HSE gives an O atom (bonded to 3 Al at 1.76 to 1.88 Å; 3.8 Å into the amorphous Al2O3 from the SiO2/Al2O3 interface nearest the channel's lower face) in a stack of Al2O3/SiO2 on a (001)-oriented silicon substrate (remark: one small model of the interface) an O IAO charge (ground state) of -0.90 e. r²SCAN predicts that a freestanding [110]-oriented nanowire, 1.04 nm in diameter, of Au [Fm-3m] (14 atoms per repeat) (remark: not checked against measurements) has an energy per atom relative to the bulk crystal at 0 K of 0.450 eV/atom and an effective surface energy γ_eff at 0 K (excess energy per nominal area) of 1.06 J/m^2. r2SCAN-D4/SMD//B3LYP-D4 predicts that the process HF + SiBr(SiH3)3 → HBr + SiF(SiH3)3 in the aqueous phase (undissociated molecules at 1 mol/L in pure water, no explicit solvent) (remark: checked against only a few measurements; the continuum hydrates HF too weakly) has a G(products) − G(reactants) at 25 °C of -7.2 kJ/mol. rev-vdW-DF2 predicts that HCOOH* on Mo(111) (remark: this method missed its lab check) has an energy of adsorption (negative = exothermic) of -1.72 eV and a formation energy relative to H2O(g), CH4(g) and H2(g) of 0.25 eV. GGA-PBEsol gives tetragonal P42/nmc Hf0.5Zr0.5O2 with Ga and Ta substituting 6.25% and 6.25% of the cations, respectively (stress-free, one quasi-random Hf14Zr14Ga2Ta2O64 cell) (remark: the same calculation in r2SCAN+rVV10 missed its lab check; the tetragonal cell is distorted, and is tetragonal only on average; the cell is held, and may deform if free; functionals disagree widely) an average clamped static dielectric constant of 33.8, an ε_min^S (static, smallest principal value) of 18.6, an intermediate principal static κ at fixed strain of 36.6 and a maximum principal value of the clamped static dielectric tensor (constant strain) of 46.1. RPBE//r2SCAN+rVV10 predicts that the reaction Si* + F* + Hhfac(g) → Si(hfac)* + HF(g) at a top Si atom (originally bonded to 3 N and 1 F) on (0001)-oriented β-Si3N4 with a mixed surface termination of F (6.0 per nm²) and NH (6.0 per nm²) (1.50 nm² cell) (remark: not checked against measurements) has a reaction energy for uptake of the ligand of 1.64 eV. RPBE//rev-vdW-DF2 gives NH* + * → H* + N* on Si/Ti-terminated Ti5Si3(0001), with * a surface site (remark: its magnetic state may differ from rev-vdW-DF2's; the program warned about an electronic state) an ETS − EIS, with the adsorbed reactant as initial state of 1.04 eV. r²SCAN predicts that V_O defect in the interface region of a-HfO2 on a-InGaZn4O7 (2.0 Å into the amorphous InGaZn4O7 from interface 2, at a site bonded to 1 Ga + 1 In + 2 Zn, Fermi level at the VBM of amorphous InGaZn4O7, against O2 molecules) (remark: one site in one model; the defect moves or rebonds away from this site; includes a wider rearrangement of the stack; a lower structure may be missing; not checked against measurements) has a defect formation energy E_f for q = +2 of 0.27 eV. LAK ΔSCF on r2SCAN geometries gives an O atom (neighbours Ga at 1.81 Å (which has 4 O), In at 2.14 Å (6 O), In at 2.16 Å (4 O); 2.74 Å from the defect) at an O vacancy holding two H (charge 0; as two H on metals; the missing O was bonded to 2 In, 1 Ga and 1 Zn; nearest metals Zn at 1.9 Å, Ga at 2.1 Å, In at 2.5 Å, In at 3.1 Å and In at 3.6 Å) in non-crystalline In–Ga–Zn oxide with [In]:[Ga]:[Zn] = 3:2:1 (remark: not checked against measurements; a learned potential made the glass) an O 1s chemical shift in binding energy, referenced to the average of all O sites in the defect-free film of -0.49 eV. r2SCAN-D4/SMD//B3LYP-D4 with 12 explicit outer waters gives the acid–base equilibrium [Co(NH2OH)(H2O)5]²⁺ ⇌ H⁺ + [Co(NH2OH)(OH)(H2O)4]⁺ in aqueous medium (ligand, in any protonation state: hydroxylamine) (remark: the same calculation in ωB97M-V/SMD missed its lab check; the method's mean absolute error on like measurements is 2.6 log units) an acid dissociation exponent at 25 °C of 5.3. RPBE//rev-vdW-DF2 gives the reaction Mo(NH3)Cl2* → MoCl2* + NH3* on Mo/N-terminated β-Mo2N(001) (remark: this method puts whole depositions too far uphill; the program warned about an electronic state) a ΔEr (each adsorbed species calculated separately) of 0.10 eV. GGA-PBEsol gives the [1-10] symmetric tilt boundary Σ11(332) in BCC tantalum (remark: not checked against measurements) a work of separation of 4.63 J/m^2. r²SCAN gives an O atom (bonded to 3 Ga; 3.70 Å from the defect) at interstitial H (charge -1; as a hydroxyl; nearest metals Ga at 2.4 Å, In at 2.5 Å, In at 2.8 Å, Ga at 2.9 Å and Ga at 3.0 Å) in a-InGaO (In:Ga = 1:2) (remark: such values missed their lab check; a learned potential made the glass; it may ionize in a larger cell; metals trap two of the electrons, and in HSE06 such forms are almost never as stable as charge +1) a ¹⁷O quadrupolar coupling constant C_Q of 6.28 MHz and a ηQ of 0.26. LAK on r2SCAN geometries predicts that an O atom (neighbours Ga at 1.82 Å (which has 4 O), Ga at 1.87 Å (4 O), Ga at 1.91 Å (3 O); 2.91 Å from the defect) at an O vacancy (charge +1; the missing O was bonded to 4 Ga; nearest metals Ga at 1.9 Å, Ga at 2.1 Å, Ga at 2.4 Å, Ga at 2.4 Å and Ga at 3.2 Å) in a-InGaO (In:Ga = 1:5) (remark: not checked against measurements; a learned potential made the glass; this form is never the stable one in HSE06) has a ¹⁷O isotropic hyperfine coupling constant of -82.0 MHz, a smallest-magnitude principal value of the ¹⁷O hyperfine tensor of -73.0 MHz, a principal ¹⁷O hyperfine coupling constant of intermediate magnitude of -73.0 MHz and a ¹⁷O hyperfine principal value (largest in magnitude) of -100 MHz. r2SCAN+rVV10 gives a top Zn atom (originally bonded to 5 F) carrying 1 hfac (the surface has 1 F fewer) on ZnF2 (110) (1.65 nm² cell) an atoms-in-molecules (AIM) Bader charge of Zn of 1.54 e, a total Bader charge of the ligands of -0.76 e, an outward displacement Δz of the zinc atom of 0.12 Å, a shortest bond distance from the Zn atom to the surface of 2.01 Å and a number of surface atoms still bonded to the Zn atom of 5. r2SCAN on HSE06 geometries predicts that Y on Hf's site next to a vacancy of O in monoclinic HfO2 [P21/c] (charge 0, spin 1/2, on the O site with 3 Hf at a mean 2.08 Å, about C1 symmetry, nucleus: O with 2 Hf at 2.02 to 2.04 Å and 1 Y at 2.23 Å, 3.68 Å from the atom with the most spin) (remark: in a test radical the isotropic part was over 25% off the all-electron value) has a ¹⁷O isotropic hyperfine coupling constant of -7.63 MHz and an anisotropic ¹⁷O hyperfine coupling constant b (A∥ = a + 2b) of -2.18 MHz. r2SCAN on HSE06 geometries gives a pair made of substitutional sulfur and substitutional boron (S(Si)–B(Si)) in diamond cubic Si [Fd-3m] (charge 0, spin 1/2, about C3v symmetry, nucleus: Si with 1 B at 2.02 Å and 3 Si at 2.36 to 2.38 Å, 2.02 Å from the atom with the most spin, mean of 3 alike) (remark: probably depends on the cell's size; the isotropic part lacks core polarization) an isotropic hyperfine constant a(²⁹Si) of 17.0 MHz and an axial component b of the ²⁹Si hyperfine tensor (A∥ = a + 2b) of 0.37 MHz. r2SCAN+rVV10 predicts that interstitial boron (B(i)) in zinc blende InP [F-43m] has a distance between B and its nearest neighbor P in the +3 charge state of 1.94 Å, a distance between B and its nearest neighbor P in the +1 charge state of 1.73 Å and a distance between B and its nearest neighbor P in the 0 charge state of 1.78 Å. LAK on r2SCAN geometries gives an H atom (neighbours Zn at 1.71 Å (which has 4 O), In at 1.93 Å (6 O); nearest O at 2.53 and 2.61 Å) at interstitial H (charge -1; as H on metal; nearest metals Zn at 1.7 Å, In at 1.9 Å, Zn at 2.4 Å, In at 3.1 Å and Ga at 3.5 Å) in glassy InGaZnO4 (remark: such values missed their lab check, which had only other elements; a learned potential made the glass; usually not the lowest form at this charge) a C_Q(²H) of 0.073 MHz and a ηQ of 0.08. ωB97M-V without VV10//ωB97X-D3(BJ) gives gaseous InMe2(StBu) (name: (tert-butanethiolato)dimethylindium) a net dipole moment of 1.92 D. PBE0-D3(BJ) predicts that gaseous PbMe2 has a permanent electric dipole moment of 0.60 D, a highest occupied molecular orbital (HOMO) energy of -6.00 eV, a calculated ε_LUMO − ε_HOMO of 3.75 eV, a ZPE of 181.2 kJ/mol, a S°(298 K) of 335 J/(mol K) and a harmonic IR peak position of the most intense band of 437 1/cm. HISS gives amorphous indium gallium oxide (In:Ga = 3:1) with self-trapped holes forming a peroxide defect of charge +2 (on atoms within a few Å of an O site at the top of the valence band, originally bonded to In at 2.02 Å, In at 2.05 Å, In at 2.10 Å) (remark: a learned potential made the glass; not checked against measurements, and a related check on crystals missed; one site in one model) a transition level (2+/0) below Ec of 1.84 eV and a transition level (2+/0) above Ev of 1.45 eV. RPBE//rev-vdW-DF2 predicts that the formation of CH3CHCH3* and an adsorbed hydrogen atom from CH3CH2CH3* on silicon-terminated C49-type TiSi2(021) (Miller indices for a < c < b) (remark: the reactant is unbound in this method, so this means little) has an ETS − EIS, with the adsorbed reactant as initial state of 1.76 eV. r2SCAN+rVV10 gives single Ta atom on unsupported 1H-phase WSe2 monolayer with a pore left by removing one W and its full shell of six Se (where it lands) a Bader partial charge of tantalum of 1.32 e, a site-projected moment of Ta (Hirshfeld scheme) of 0.01 Bohr magnetons, a net spin moment of 1 Bohr magnetons, a shortest tantalum–selenium distance of 2.63 Å and a shortest tantalum–tungsten distance of 2.98 Å.